Ca3PbSe4 [Pm-3m], wavelength: 980, thickness: 1000, diameter: 20, bias: 1, gap: HSE06, bands: hse06 by HSE06, with r2SCAN's spin-orbit correction -> computed energy gap of the photodiode's absorbing layer 0.30 eV